Crystal; Symmetry; Method; Remark; Result
CoNbV; Imma, No. 74; DFT-r2SCAN; -; "elastic constant (C11) 316 GPa; elastic constant (C12) 119 GPa; elastic constant (C13) 181 GPa; elastic constant (C22) 345 GPa; elastic constant (C23) 132 GPa; elastic constant (C33) 306 GPa"
CuC2O2N2H10Cl2; P-1, No. 2; r²SCAN+rVV10; -; net moment 0.00 μB per atom
ordered NiGa0.8Al0.2; P4/mmm, No. 123; DFT-r2SCAN; -; "interband ε2 (0.5 eV) 4.8; interband ε2 (0.75 eV) 1.7; interband ε2 (1 eV) 1.6; interband ε2 (1.25 eV) 3.5; interband ε2 (1.5 eV) 4.3; interband ε2 (2 eV) 8.6"
C14H11N3O2; P-1; r²SCAN+rVV10; -; "nearest neighbours (C–H) 1.08 Å; nearest neighbours (O–N) 1.23 Å; nearest neighbours (C–N) 1.31 Å"
Ni2RuTa; P4/mmm, No. 123; DFT-r2SCAN; -; "states at the Fermi level per eV per atom of its element (Ta 5d) 0.19; states at the Fermi level per eV per atom of its element (Ni 3d) 0.79; states at the Fermi level per eV per atom of its element (Ru 4d) 0.64"
Ca2H6Pd; I4/mmm, No. 139; DFT-r2SCAN; metallic, and in good metals electrons carry most of the heat; "bulk over shear modulus 1.47; longitudinal sound speed 5.98 km/s; transverse sound speed 3.57 km/s; mean sound speed 3.95 km/s; Debye temperature 547 K; minimum lattice thermal conductivity 1.6 W/(m K)"
CaCuLaSe3; Pnma, No. 62; r²SCAN+rVV10; -; "quadrupole coupling size (La) 20.5 MHz; highest NQR line (La) 4.31 MHz; field gradient Vzz (Cu) 1.49 ×10²¹ V/m²; field gradient's asymmetry (Cu) 0.20; quadrupole coupling size (Cu) 7.91 MHz; highest NQR line (Cu) 3.98 MHz"
Bi2SbSeY4; P2/m, No. 10; r²SCAN+rVV10; -; "states at the Fermi level per eV per atom of its element (Y 4d) 0.42; states at the Fermi level per eV per atom of its element (Bi 6s) 0.002; states at the Fermi level per eV per atom of its element (Bi 6p) 0.083; states at the Fermi level per eV per atom of its element (Sb 5s) 0.003; states at the Fermi level per eV per atom of its element (Sb 5p) 0.068; states at the Fermi level per eV per atom of its element (Se 4p) 0.045"
AlAsSeSi; P3m1, No. 156; r²SCAN+rVV10; -; "nearest neighbours (Si–As) 2.40 Å; nearest neighbours (Al–Se) 2.43 Å"
IrSc3Si3; C2/m, No. 12; DFT-r2SCAN; -; "nearest neighbours (Ir–Si) 2.35 Å; nearest neighbours (Si–Si) 2.41 Å; nearest neighbours (Sc–Si) 2.74 Å"
LiCoGa5; P4/mmm; DFT-r2SCAN; -; "absorption of a small sphere in water (400 to 700 nm) 10 μm²/μm³; absorption of a small sphere in water (700 to 1350 nm) 3.9 μm²/μm³"
Ca3O12Te2Zn3; Ia-3d, No. 230; DFT-r2SCAN; -; "shear modulus 62.1 GPa; Young's modulus 159 GPa; Poisson ratio 0.28; density 5.10 g/cm³; hydrostatic bulk modulus 120 GPa; universal anisotropy index 0.00"